DFT results

At the r2SCAN level, PrCoGe3 [I4mm] shows a phonon-limited resistivity at room temperature along the most conductive direction (r2SCAN) of 28.09 μΩ cm. According to r2SCAN, HgIn4Te3 [P2/c] has a phonon-limited resistivity at room temperature along the most conductive direction (r2SCAN) of 112.88 μΩ cm. At the r2SCAN level, Th6NiC4 [Cmcm] shows a phonon-limited resistivity at room temperature along the most conductive direction (r2SCAN) of 76.63 μΩ cm. At the r2SCAN level, ScZr6N8 [Fm-3m] shows a phonon-limited resistivity at room temperature along the most conductive direction (r2SCAN) of 18.22 μΩ cm. At the r2SCAN level, Pt2RhGe [Fmmm] shows a phonon-limited resistivity at room temperature along the most conductive direction (r2SCAN) of 50.67 μΩ cm. At the r2SCAN level, NdPt3B [P4mm] shows a phonon-limited resistivity at room temperature along the most conductive direction (r2SCAN) of 7.92 μΩ cm. According to r2SCAN, TiVC2 [R-3m] has a phonon-limited resistivity at room temperature along the most conductive direction (r2SCAN) of 25.00 μΩ cm, a ratio of the largest to the smallest principal resistivity calculated with r2SCAN of 1.17, an electrical resistivity due to phonon scattering at 77 K, calculated with Ziman's formula and the r2SCAN functional of 1.88 μΩ cm, a phonon-limited temperature coefficient of resistivity α (300 K) of 0.464 % per K, a Drude mean free time of electrons at room temperature from the r2SCAN functional of 7.5 fs and a ħω_p (r²SCAN) of 4.84 eV. At the r2SCAN level, Hf4ZrN5 [R-3m] shows a phonon-limited resistivity at room temperature along the most conductive direction (r2SCAN) of 17.78 μΩ cm, a ratio of the largest to the smallest principal resistivity calculated with r2SCAN of 1.06, an electrical resistivity due to phonon scattering at 77 K, calculated with Ziman's formula and the r2SCAN functional of 2.39 μΩ cm, a phonon-limited (1/ρ)(dρ/dT) at room temperature from r2SCAN of 0.406 % per K, a Drude mean free time of electrons at room temperature from the r2SCAN functional of 4.0 fs and a ħω_p (r²SCAN) of 8.17 eV. According to r2SCAN, Zr2AlSi [Amm2] has a phonon-limited resistivity at room temperature along the most conductive direction (r2SCAN) of 13.81 μΩ cm. At the r2SCAN level, LuCuAs2 [P4/nmm] shows a phonon-limited resistivity at room temperature along the most conductive direction (r2SCAN) of 15.66 μΩ cm. According to r2SCAN, Sc2Cu3Al5 [Cmc2_1] has a phonon-limited resistivity at room temperature along the most conductive direction (r2SCAN) of 15.66 μΩ cm. At the r2SCAN level, Ta5Ge3 [I4/mcm] shows a phonon-limited resistivity at room temperature along the most conductive direction (r2SCAN) of 31.31 μΩ cm, a ratio of the largest to the smallest principal resistivity calculated with r2SCAN of 1.11, an electrical resistivity due to phonon scattering at 77 K, calculated with Ziman's formula and the r2SCAN functional of 5.54 μΩ cm, a phonon-limited (1/ρ)(dρ/dT) at room temperature from r2SCAN of 0.356 % per K, a Drude mean free time of electrons at room temperature from the r2SCAN functional of 9.3 fs and a ħω_p (r²SCAN) of 4.04 eV. At the r2SCAN level, Ti2AlC MAX phase [P63/mmc] shows a phonon-limited resistivity at room temperature along the most conductive direction (r2SCAN) of 8.37 μΩ cm. According to r2SCAN, HfTi4N4 [C2/m] has a phonon-limited resistivity at room temperature along the most conductive direction (r2SCAN) of 51.26 μΩ cm, a ratio of the largest to the smallest principal resistivity calculated with r2SCAN of 1.55, an electrical resistivity due to phonon scattering at 77 K, calculated with Ziman's formula and the r2SCAN functional of 4.76 μΩ cm, a phonon-limited (1/ρ)(dρ/dT) at room temperature from r2SCAN of 0.440 % per K, a Drude mean free time of electrons at room temperature from the r2SCAN functional of 7.1 fs and a ħω_p (r²SCAN) of 3.44 eV. According to r2SCAN, Sr2Ni3Ge5 [Ibam] has a phonon-limited resistivity at room temperature along the most conductive direction (r2SCAN) of 36.49 μΩ cm. According to r2SCAN, Y4ThAs5 [Immm] has a phonon-limited resistivity at room temperature along the most conductive direction (r2SCAN) of 20.82 μΩ cm. According to r2SCAN, Zr4GaN2 [Cmcm] has a phonon-limited resistivity at room temperature along the most conductive direction (r2SCAN) of 20.03 μΩ cm. At the r2SCAN level, SrIn5 [P6/mmm] shows a phonon-limited resistivity at room temperature along the most conductive direction (r2SCAN) of 33.16 μΩ cm, a ratio of the largest to the smallest principal resistivity calculated with r2SCAN of 2.73, an electrical resistivity due to phonon scattering at 77 K, calculated with Ziman's formula and the r2SCAN functional of 10.00 μΩ cm, a phonon-limited (1/ρ)(dρ/dT) at room temperature from r2SCAN of 0.337 % per K, a Drude mean free time of electrons at room temperature from the r2SCAN functional of 3.5 fs and a ħω_p (r²SCAN) of 5.73 eV. At the r2SCAN level, ScHf5N5 [C2/m] shows a phonon-limited resistivity at room temperature along the most conductive direction (r2SCAN) of 30.04 μΩ cm. According to r2SCAN, V2C [P-3m1] has a phonon-limited resistivity at room temperature along the most conductive direction (r2SCAN) of 21.37 μΩ cm. At the r2SCAN level, LaPdGa6 [P4/mmm] shows a phonon-limited resistivity at room temperature along the most conductive direction (r2SCAN) of 19.51 μΩ cm, a ratio of the largest to the smallest principal resistivity calculated with r2SCAN of 2.29, an electrical resistivity due to phonon scattering at 77 K, calculated with Ziman's formula and the r2SCAN functional of 4.56 μΩ cm, a phonon-limited (1/ρ)(dρ/dT) at room temperature from r2SCAN of 0.351 % per K, a Drude mean free time of electrons at room temperature from the r2SCAN functional of 9.1 fs and a ħω_p (r²SCAN) of 4.72 eV. According to r2SCAN, Zr6CoAs2 [P-62m] has a phonon-limited resistivity at room temperature along the most conductive direction (r2SCAN) of 31.19 μΩ cm. According to r2SCAN, Zr3AlN [Cmcm] has a phonon-limited resistivity at room temperature along the most conductive direction (r2SCAN) of 15.87 μΩ cm, a ratio of the largest to the smallest principal resistivity calculated with r2SCAN of 7.54, an electrical resistivity due to phonon scattering at 77 K, calculated with Ziman's formula and the r2SCAN functional of 3.80 μΩ cm, a phonon-limited (1/ρ)(dρ/dT) at room temperature from r2SCAN of 0.389 % per K, a Drude mean free time of electrons at room temperature from the r2SCAN functional of 11.1 fs and a ħω_p (r²SCAN) of 3.73 eV. According to r2SCAN, Zr2NiSi [P2_1/m] has a phonon-limited resistivity at room temperature along the most conductive direction (r2SCAN) of 41.72 μΩ cm.